Simulation summary

[PBEsol, on the structure from r²SCAN+D4, of the electrons alone] As2SeTe2 (R-3m, #166): refractive index in PBEsol = 6.094, birefringence in PBEsol = 2.190
[PBEsol, on the structure from HSE06, of the electrons alone, at long wavelengths] 2H-CuO2Y (P63/mmc, #194): refractive index in PBEsol = 2.242, birefringence in PBEsol = 0.124
[PBEsol, on the structure from r²SCAN, of the electrons alone, at long wavelengths] CaSnP2Se6 (P-1): refractive index in PBEsol = 3.040, birefringence in PBEsol = 0.132
[PBEsol, on the structure from r²SCAN, of the electrons alone] BiO4Pa (I41/amd, #141): refractive index in PBEsol = 2.660, birefringence in PBEsol = 0.054